DFT results

the aqueous cleavage of the Si-N bond of Si(CH2SiH3)(OH)2-NHSiH3 (a cluster model of SiCN) by acid hydrolysis with H3O⁺, 3 further explicit waters, etchant at 1 mol/L, an alternative to the lowest path found, associative path by ωB97M-V/SMD//B3LYP-D4 (remark: this method missed its lab check; ωB97M-V's Si-N barriers are far below those from measured etch rates) → Gibbs free energy of activation ΔG‡ at 25 °C for the greatest climb from the reactants or any previously reached minimum 44.9 kJ mol⁻¹
a-InGaZnO4 at a low density of 5.53 g/cm³, Ga atom (bonded to 4 O at 1.80 to 1.93 Å), defect-free, melt-quenched sample 7 by LAK on r2SCAN geometries (remark: such values missed their lab check; a learned potential made the glass) → ⁷¹Ga quadrupolar coupling constant C_Q 17.1 MHz
amorphous oxide with a metal composition of In:Ga:Zn = 1:3:6, Ga atom (neighbours O at 1.86, 1.93 and 1.94 Å; nearest metal Zn at 2.84 Å; 1.7 Å from the defect) with the most spin in its sphere at an O vacancy (charge +1; the missing O was bonded to 1 Ga and 3 Zn; nearest metals Ga at 1.7 Å, Zn at 2.1 Å, Zn at 2.4 Å, Zn at 2.7 Å and Zn at 3.3 Å) by r2SCAN meta-GGA (remark: a learned potential made the glass; this form is never the stable one in HSE06) → integrated s spin density within the atom's PAW sphere 0.140 electrons, spin-up minus spin-down p occupancy of the atom's PAW sphere 0.088 electrons, local d spin magnetization in the PAW sphere 0.005 electrons
amorphous indium-zinc oxide (1:2 In:Zn), In atom (neighbours O at 2.03, 2.12, 2.18 and 2.24 Å; H at 1.86 Å; nearest metal Zn at 2.83 Å; 1.86 Å from the defect) at an O vacancy holding one H (charge +1; as H on metal; the missing O was bonded to 4 In; nearest metals In at 1.9 Å, In at 2.2 Å, In at 2.5 Å, Zn at 2.9 Å and In at 2.9 Å) by r2SCAN meta-GGA (remark: such values missed their lab check, which had only other elements; a learned potential made the glass) → nuclear quadrupole interaction constant C_Q(¹¹⁵In) -212 MHz, EFG asymmetry parameter η 0.62
amorphous oxide with a metal composition of In:Ga:Zn = 10:1:1, In atom (bonded to 5 O at 2.07 to 2.24 Å), defect-free, melt-quenched sample 1 by HSE06 on r2SCAN geometries (remark: such values missed their lab check, which had only other elements; a learned potential made the glass) → nuclear quadrupole interaction constant C_Q(¹¹⁵In) 120 MHz
monoclinic HfO2 in P21/c, Co at an interstitial site, charge-state-specific ground-state geometry by r2SCAN meta-GGA (remark: not checked against measurements) → (+/2+) CTL above the VBM 2.35 eV, rate of change with pressure of E_T − E_V for the (+2/+1) level 5 meV/GPa, pressure coefficient of E_C − ε(+2/+1) 0 meV/GPa
Si_2O≡Si dangling bond near the Si(001)/HfO2 interface, 0.6 Å into the Si from interface 2, the lower (001) face of Si against HfO2, total charge 0, reaction: Si-H → H in one of that atom's back bonds by RPBE (remark: one path at one site in one model; the same calculation in HSE06 missed its lab check) → forward reaction barrier 1.88 eV, barrier height for the reverse reaction 0.04 eV, E_FS − E_IS 1.85 eV
gas-phase reaction Rh(CH2CHCH2)3 → Rh(CH2CHCH2) + CH2CHCH2CH2CHCH2 by CCSD(T)//PBE0-D3(BJ) (remark: not checked against measurements) → ΔH_rxn at 298 K 233.0 kJ mol⁻¹